{"formula": "PuGa4", "sg": "Imma", "xc": "r2SCAN meta-GGA", "mean Bader charge (Pu) [e]": 1.12, "mean Bader charge (Ga) [e]": -0.28}
{"formula": "Ti₃Pd₅", "sg": "Ibam", "xc": "r2SCAN meta-GGA", "mean Bader charge (Ti) [e]": 1.51, "mean Bader charge (Pd) [e]": -0.91}
{"formula": "Zr₃FeRh₂", "sg": "P4/mmm", "xc": "r2SCAN meta-GGA", "unscreened plasma energy of free electrons [eV]": 5.01, "least unscreened plasma energy over polarisations [eV]": 4.09, "lowest plasmon [eV]": 12.04, "plasmonic quality −ε1/ε2 at 633 nm": 0.02, "sunlight absorbed by an opaque piece [%]": 42, "daylight through a 10 nm film [%]": 27}
{"formula": "NpRh3H", "sg": "Pm-3m", "xc": "r2SCAN meta-GGA", "colour CIELAB (L*)": 72, "colour CIELAB (a*)": 7, "colour CIELAB (b*)": 2, "colour CIELAB (C*)": 7}
{"formula": "La₂AgAuSn₂", "sg": "P3m1", "xc": "r2SCAN meta-GGA", "plasma frequency [eV]": 0.82, "rms Fermi velocity [×10⁵ m/s]": 3.02, "resistivity times mean free path [×10⁻¹⁶ Ω m²]": 314, "lowest plasma frequency [eV]": 0.50, "highest plasma frequency [eV]": 0.94, "resistivity times mean free path along best axis [×10⁻¹⁶ Ω m²]": 254}
{"formula": "Y₂IrCuGa₄", "sg": "Amm2", "xc": "r2SCAN meta-GGA", "remark": "metallic, and in good metals electrons carry most of the heat", "bulk over shear modulus": 1.85, "longitudinal sound speed [km/s]": 4.71, "transverse sound speed [km/s]": 2.64, "mean sound speed [km/s]": 2.94, "Debye temperature [K]": 335, "minimum lattice thermal conductivity [W/(m K)]": 0.81}
{"formula": "BiRuO₄", "sg": "Pc", "xc": "r2SCAN meta-GGA", "elastic constant (C44) [GPa]": 108, "elastic constant (C55) [GPa]": 48.7, "elastic constant (C66) [GPa]": 28.8, "elastic constant (C15) [GPa]": 24.3, "elastic constant (C25) [GPa]": -14.9, "elastic constant (C35) [GPa]": 25.3}
{"formula": "ScFe₆Si₆", "sg": "P6/mmm", "xc": "r2SCAN meta-GGA", "mean interband ε2 from 800 to 2500 nm": 35}
{"formula": "CaSn(PO4)2", "sg": "P-3", "xc": "r2SCAN meta-GGA", "gap slope with pressure [meV/GPa]": 79.8, "calculated gap slope with log volume [eV]": -4.77, "calculated least direct gap slope with log volume [eV]": -3.83, "hydrostatic bulk modulus [GPa]": 59.7}
{"formula": "Np₂H₂Br₃Cl", "sg": "P3m1", "xc": "r2SCAN+rVV10", "sizes of spin moments (with spin-orbit coupling, Np) [μB]": 3.20, "net spin moment (with spin-orbit coupling) [μB per formula unit]": 3.88}
{"formula": "LaRhAsF", "sg": "P4/nmm", "xc": "r2SCAN meta-GGA", "elastic constant (C11) [GPa]": 204, "elastic constant (C12) [GPa]": 92.5, "elastic constant (C13) [GPa]": 85.7, "elastic constant (C33) [GPa]": 157, "elastic constant (C44) [GPa]": 72.1, "elastic constant (C66) [GPa]": 86.6}
{"formula": "LaPt₂ZnGa₂", "sg": "P3̄m1", "xc": "r2SCAN meta-GGA", "states at the Fermi level per eV per atom of its element (La 5d)": 0.79, "states at the Fermi level per eV per atom of its element (La 4f)": 0.087, "states at the Fermi level per eV per atom of its element (Pt 5d)": 0.27, "states at the Fermi level per eV per atom of its element (Zn 3d)": 0.011, "states at the Fermi level per eV per atom of its element (Ga 4s)": 0.050, "states at the Fermi level per eV per atom of its element (Ga 4p)": 0.56}
{"formula": "Cs₄CaU₃O₁₂", "sg": "Im3̄m", "xc": "r2SCAN shifted to the HSE06 gap + SOC", "onset of direct absorption at 10 per μm [eV]": 3.90, "direct absorption at 589 nm [per μm]": 0.00, "efficiency of an ideal solar cell 0.5 μm thick by direct absorption [%]": 2.0}
{"formula": "Y₃Pd₇Ga₄", "sg": "C2/m", "xc": "r2SCAN meta-GGA", "absorption of a small sphere in water (400 to 700 nm) [μm²/μm³]": 18, "absorption of a small sphere in water (700 to 1350 nm) [μm²/μm³]": 5.3}
{"formula": "HoHTe", "sg": "P-6m2", "xc": "r2SCAN meta-GGA", "mean Bader charge (Ho) [e]": 1.77, "mean Bader charge (H) [e]": -0.63, "mean Bader charge (Te) [e]": -1.14}
{"formula": "Sc3PdN", "sg": "Pm-3m", "xc": "r2SCAN meta-GGA", "volume [Å³ per atom]": 16.7}
{"formula": "V₃Ir₃Pt₂", "sg": "Immm", "case": "193Ir Mössbauer parameters", "xc": "r2SCAN meta-GGA", "mean isomer shift against Ir metal [mm/s]": 1.00}
{"formula": "Cs2MgBr4", "sg": "I4/mmm", "xc": "r2SCAN+rVV10", "energy above hull [meV/atom]": 14, "cohesive energy [eV/atom]": 3.27, "density [g/cm³]": 4.03}
{"formula": "Sc₆PdSi₂", "sg": "P6̄2m", "xc": "r2SCAN meta-GGA", "colour CIELAB (L*)": 72, "colour CIELAB (a*)": -3, "colour CIELAB (b*)": -1, "colour CIELAB (C*)": 3}
{"formula": "CaLa₂Te₃", "sg": "Immm", "xc": "r2SCAN+rVV10", "mean Bader charge (Ca) [e]": 1.43, "mean Bader charge (La) [e]": 1.52, "mean Bader charge (Te) [e]": -1.49}
{"formula": "ThH₂Se", "sg": "Pmmn", "xc": "r2SCAN + SOC", "r2SCAN gap with the coupling [eV]": 1.69}
{"formula": "Ag₂InAlO₄", "sg": "P3̄m1", "xc": "HSE06 hybrid DFT", "calculated least direct gap [eV]": 3.00, "calculated band gap with spin-orbit coupling [eV]": 2.04}
{"formula": "AgAl₅Te₈", "sg": "C2", "xc": "r2SCAN+rVV10", "volume [Å³ per atom]": 31.1}
{"formula": "La₅Sb₂", "sg": "C2/c", "xc": "r2SCAN+rVV10", "largest spin moment within a sphere [μB]": 0.24, "best other order less best altermagnet [meV per magnetic atom]": -11}